DFT results

Crystal	Space group	System	Method	Remark	Result
GaAl2As3	P3m1	-	GFN1-xTB (tight binding)	-	θ_D from the mean sound velocity 304.0 K
AuAg2Sn3	Fmm2	-	LAK	doubtful	electronic DOS in a window of about ±0.2 eV centered on the Fermi energy 0.314 states/eV per atom
In2PCl	P-6m2	under 1 GPa pressure	HSE06@PBE	-	calculated E_g (direct) 0.845 eV
Rb2Pd3Se4	Fddd	-	DFT-PBEsol	-	average volume per atom 26 Å^3/atom
Mg3ZnS2Se2	I4/mmm	-	PET-MAD-S 1.6 (machine-learned potential)	-	average volume per atom 19 Å^3/atom
W3MoSe6Te2	Pmm2	[010], [001] shear strain component = +3.6%	DFT (LDA)	-	electron effective mass m* 0.65 m₀
NaInI4	-	sheet	DFT-PBE	-	calculated E_g 1.5 eV
ordered Cd0.25Zn0.75O	Cm	-	SevenNet-l3i5 (machine-learned potential)	-	average volume per atom 13 Å^3/atom
BaSrZr2S6	P-6m2	-	DFT-PBE	-	formation energy from the elements -1.7 eV/atom
YInTaNbO8	P2	-	DFT-r2SCAN	-	formation energy from the elements -3.1 eV/atom
ordered Ga0.5Al0.5N	R3m	-	rSCAN	-	calculated E_g 3.2 eV
SnSi2Ge3	Imm2	-3% uniaxial strain along [010]	DFT (LDA)	-	lattice parameter a 4.019 Å; cell length b 11.67 Å; cell parameter along the c axis 5.749 Å; theoretical density 4.837 g cm⁻³; mean NN distance 2.392 Å; minimum first-shell distance around Si 2.353 Å